DFT results

GGA-PBEsol predicts that an orthorhombic Ca2CdSb2(010) slab (space group No. 36) (thickness t = 8.6 Å) has an EA of 2.92 eV.